1. ThNiH3 (space group Cmcm), (021) surface: RPBE Ead of H using RPBE -0.64 eV
2. IrPt3Sn4 (10-10) (space group P-3m1), slab: large: RPBE Ead of H using RPBE -0.36 eV, Ead of S using RPBE -0.35 eV, DFT-RPBE ΔΔE_ads(H − S) -0.01 eV
3. MgNi2Ge (110) (space group Fm-3m), slab: large: RPBE Ead of H using RPBE -0.56 eV, Ead of N using RPBE 0.12 eV, DFT-RPBE ΔΔE_ads(H − N) -0.68 eV
4. Rh8CdZn7Sb8 (space group Immm), (101) surface: RPBE Ead of H using RPBE -0.15 eV
5. MnP-type CoAs (011), slab: large: RPBE Ead of H using RPBE 0.01 eV, Ead of S using RPBE -0.24 eV, DFT-RPBE ΔΔE_ads(H − S) 0.25 eV
6. Pt2GeAsSe2 (001) (space group P2_1): RPBE Ead of H using RPBE -0.10 eV, Ead of S using RPBE 0.74 eV, DFT-RPBE ΔΔE_ads(H − S) -0.85 eV
7. HfPdAu (110) (space group P4/nmm): RPBE Ead of H using RPBE -0.32 eV, energy of adsorption of CO (GGA-RPBE) -0.91 eV, RPBE-calculated ΔE_ads(H) − ΔE_ads(CO) 0.60 eV
8. MgTiPt2 (space group Pmmn): RPBE Ead of H using RPBE -0.20 eV
9. Hf4Ta12InSe7 (space group P4mm), (001) surface, slab: large: RPBE (remark: relaxed again to a c axis 29% longer than its try's) Ead of H using RPBE 0.10 eV, Ead of N using RPBE -1.13 eV, DFT-RPBE ΔΔE_ads(H − N) 1.22 eV
10. Cu4Pt5IrTe11I4 (001) (space group C2/m), slab: large: RPBE Ead of H using RPBE -0.02 eV, Ead of S using RPBE -0.58 eV, DFT-RPBE ΔΔE_ads(H − S) 0.55 eV
11. CoNiZnGa5 (111) (space group Pmn2_1): RPBE (remark: relaxed again to a volume 9% larger than its try's) Ead of H using RPBE -0.24 eV
12. ordered NiGa0.25Al0.75 (110) (space group Im-3m): RPBE Ead of H using RPBE -0.19 eV, energy of adsorption of CH3 (GGA-RPBE) 1.10 eV, RPBE-calculated ΔE_ads(H) − ΔE_ads(CH3) -1.29 eV
13. MgTi5O10 (space group P21/m), (001) surface: RPBE Ead of H using RPBE 0.31 eV
14. ScHf2Ti6N9 (11-26) (space group R-3): RPBE Ead of H using RPBE -0.25 eV
15. HfTiN2 (space group R-3m), (10-14) surface, slab: large: RPBE Ead of H using RPBE -0.21 eV
16. Mg3Rh2Cu2CdSb4 (101) (space group Pm): RPBE Ead of H using RPBE -0.37 eV
17. RhIrIn6 (001) (space group Cmmm): RPBE Ead of H using RPBE -0.12 eV, Ead of S using RPBE -0.93 eV, DFT-RPBE ΔΔE_ads(H − S) 0.80 eV
18. Ti2BN (010) (space group Cmcm), slab: large: RPBE Ead of H using RPBE 0.60 eV
19. FeNiAs4 (110) (space group P2/m), slab: large: RPBE Ead of H using RPBE 0.01 eV, Ead of Cl using RPBE -0.26 eV, DFT-RPBE ΔΔE_ads(H − Cl) 0.26 eV
20. Au4Ge3P5 (100) (space group P1), slab: large: RPBE Ead of H using RPBE -0.46 eV, Ead of Cl using RPBE -0.38 eV, DFT-RPBE ΔΔE_ads(H − Cl) -0.08 eV
21. CaTh3CN3 (100) (space group Pm-3m): RPBE Ead of H using RPBE -0.12 eV
22. ordered PtIn0.5Ga0.5 (space group P2_1/m), slab: large: RPBE Ead of H using RPBE -0.06 eV, Ead of S using RPBE 0.00 eV
23. MoFe7As16 (space group P2/m), (100) surface, slab: large: RPBE Ead of H using RPBE -0.09 eV, Ead of N using RPBE 0.14 eV, DFT-RPBE ΔΔE_ads(H − N) -0.23 eV
24. thiospinel CuTi2S4 (100), slab: large: RPBE Ead of H using RPBE 0.37 eV
25. Ac5InAs4 (010) (space group Cmcm): RPBE Ead of H using RPBE -0.31 eV
26. Ir4Zn (121) (space group I4/m), slab: large: RPBE Ead of H using RPBE -0.47 eV, Ead of O using RPBE 0.63 eV, DFT-RPBE ΔΔE_ads(H − O) -1.09 eV
27. La2NiAg2 (105) (space group I4/mmm): RPBE Ead of H using RPBE -0.42 eV
28. zincblende BeS (110) (space group F-43m): RPBE Ead of H using RPBE 1.98 eV
29. ScTiN (110) (space group P4/nmm), slab: large: RPBE Ead of H using RPBE -0.80 eV, Ead of S using RPBE -3.36 eV, DFT-RPBE ΔΔE_ads(H − S) 2.56 eV
30. Ni3GaSb (space group Pnma), (001) surface, slab: large: RPBE Ead of H using RPBE -0.50 eV, Ead of Cl using RPBE -0.82 eV, DFT-RPBE ΔΔE_ads(H − Cl) 0.32 eV
31. Mg8Ni7ZnBi8 (110) (space group F-43m): RPBE (remark: relaxed again to a volume 8% larger than its try's) Ead of H using RPBE -0.37 eV
32. Ni4Zn3Te (001) (space group P4/nmm), slab: large: RPBE Ead of H using RPBE 0.13 eV, energy of adsorption of OOH (GGA-RPBE) 4.55 eV, RPBE-calculated ΔE_ads(H) − ΔE_ads(OOH) -4.42 eV